DFT results

crystal & case & method & remark & result \\
\hline
a-In–Ga–Zn–O with cation ratio In:Ga:Zn = 5:1:3 & H on metal at an O vacancy holding one H (charge -1; with two electrons trapped on metals) & LAK on r2SCAN geometries & such values missed their lab check, which had only other elements; a learned potential made the glass; most sites may ionize in a larger cell; most sites are probably less stable than at charge +1 & average absolute value of C_Q(²H) across 18 sites 0.058 MHz; ²H quadrupole coupling e²qQ/h (C_Q), smallest magnitude among 18 sites 0.036 MHz; largest ²H NMR quadrupolar coupling magnitude C_Q in a set of 18 sites 0.088 MHz; site-to-site variation in the absolute ²H quadrupole coupling constant C_Q (1σ, 18 sites) 0.016 MHz; site-averaged ²H quadrupolar coupling magnitude abs(C_Q) over 7 sites bonded to 1 In and 1 Zn 0.048 MHz; average absolute quadrupolar coupling constant C_Q of H-2, 4 sites bonded to 2 Zn 0.069 MHz \\
a-In–Ga–Zn–O with cation ratio In:Ga:Zn = 1:1:2 & hydroxyl's H at interstitial H (charge +1) & r2SCAN meta-GGA & such values missed their lab check, which had only other elements; a learned potential made the glass; some sites include a lasting rearrangement of the glass & average absolute value of C_Q(²H) across 34 sites 0.237 MHz; ²H quadrupole coupling e²qQ/h (C_Q), smallest magnitude among 34 sites 0.148 MHz; largest ²H NMR quadrupolar coupling magnitude C_Q in a set of 34 sites 0.307 MHz; site-to-site variation in the absolute ²H quadrupole coupling constant C_Q (1σ, 34 sites) 0.048 MHz; site-averaged ²H NMR quadrupolar coupling magnitude C_Q (7 sites whose oxygen is bonded to 2 indium and 1 zinc neighbours) 0.248 MHz \\